Calculated properties

## trigonal Hf5TiN6 in #164
DFT-PBE results
enthalpy of formation: -1.72 eV per atom

## TiNiGe2Si2 in C2
DFT-r2SCAN results
remark: doubtful: it includes the strain energy of another functional's geometry
enthalpy of formation: -0.01 eV per atom

## monoclinic InGaAlN3 in #9
MACE-MPA-0 (machine-learned potential) results
enthalpy of formation: -0.63 eV per atom

## hexagonal Na2AuNbO4 in #187
DFT-PBEsol results
enthalpy of formation: -1.59 eV per atom

## hexagonal GeZrN2 in #187
PET-OMAD-S (machine-learned potential) results
enthalpy of formation: -0.52 eV per atom

## trigonal GeIn2Sb2Te7 in #156
rev-vdW-DF2 results
enthalpy of formation: -0.17 eV per atom

## monoclinic As2Sb2SeTe5 in #8
DFT (LDA) results
remark: doubtful: it includes the strain energy of another functional's geometry
enthalpy of formation: -0.03 eV per atom

## orthorhombic In2TeN in #74
DFT-r2SCAN results
enthalpy of formation: 0.24 eV per atom

## monoclinic Zr2TiPtSi4 in #6
DFT (LDA) results
remark: doubtful: it includes the strain energy of another functional's geometry
enthalpy of formation: -0.70 eV per atom

## hexagonal RbPb2AsBr2 in #187
DFT-PBEsol results
enthalpy of formation: -0.85 eV per atom

## Mg3SnS2Te2 in P4/mmm
PET-OMat-S (machine-learned potential) results
enthalpy of formation: -0.79 eV per atom

## rhombohedral NaTaN2 in #166
PET-OMat-S (machine-learned potential) results
enthalpy of formation: -0.72 eV per atom